DFT results

We ran HSE06 on r2SCAN geometries on a Ga atom (bonded to 5 O; to 4 O without the defect; 3.39 Å from the defect) at an O vacancy holding two H (charge +2; as one H on metal and a hydroxyl; the missing O was bonded to 2 In and 2 Zn; nearest metals In at 2.0 Å, In at 2.2 Å, Zn at 2.2 Å, Zn at 2.3 Å and Ga at 3.4 Å) in amorphous InGaZnO4 of low density (5.24 g/cm³) (remark: such values missed their lab check; a learned potential made the glass) and found that its ⁷¹Ga quadrupole coupling constant (C_Q) is 23.2 MHz.